DFT results

Ba₅Ga₂Al₃Sn intermetallic (space group P-6m2), Cd(Ga) center, 1 in 6 | HSE06 | ΔE_sub: 0.6 eV
CrCsP₂S₇ (space group C2), Sb(S) center (site 4 of 4), 1 in 28 | HSE06 (remark: doubtful) | calculated largest Eg near the Fermi energy: 1.823 eV | calculated HOMO-LUMO gap: 1.823 eV | total spin magnetic moment of the cell: 11 Bohr magnetons | max. atomic spin moment ms: 3.161 Bohr magnetons
WCu6Ni (space group P4/mmm) | PBEsol (remark: doubtful) | DOS within ~0.4 eV of EF: 0.961 states/eV per atom
iron aluminum silicide Fe₅AlSi₄ (space group P4/mmm), (101) surface, 8.1 Å film | PBEsol | net magnetic moment μ: 0.3 μ_B/atom
ThCr2Si2-type Co₂SrSi₂, v(Si)⁰ center, 25-atom cell, from the pure elements | PBEsol | energy of formation: 3.4 eV
vanadium iron carbide VFe₂C (space group Pna2₁) | r2SCAN (remark: doubtful) | mean Fe–neighbor distance (2 nearest neighbors): 2.039 Å
Rh₄Co intermetallic (space group I4/m) | vdW-DF-C09 | DOS within ~0.2 eV of EF: 1.427 states/eV per atom | spin polarisation near the Fermi level: -3.79 % | max. atomic spin moment ms: 1.548 Bohr magnetons
Pt₃CuAl₆ intermetallic (space group P3m1), (11-20) surface, 6.3 Å film | r2SCAN | work function φ: 4.7 eV
copper rhodium selenide Cu₂RhSe₄ (space group P2/m), (001) surface, 5.7 Å film | PBEsol+DMFT | largest long-lived d-shell local moment in the paramagnetic state: 0.037 Bohr magnetons | maximum short-time (τ = 0) d-shell moment: 1.193 Bohr magnetons | effective mass enhancement: 1.018
Ga₄In₃P₃As₄ (space group R3m), v(In)⁰ center (next to 4 P), 42-atom cell | PBEsol (remark: doubtful: it relaxed to a cell whose proportions differ from the given one's by over 8%) | total spin magnetic moment of the cell: 0.556 Bohr magnetons | max. atomic spin moment ms: 0.105 Bohr magnetons
D022 TaPd3 (space group I4/mmm), Fe substituting for Pd (site 1 of 2), 1 in 27 | HSE06 (remark: doubtful) | ΔE_sub: 1.0 eV
GaAl4N2P3 (space group Cm) | MACE-MPA-0 (machine-learned potential) | cell volume per atom: 17 Å^3/atom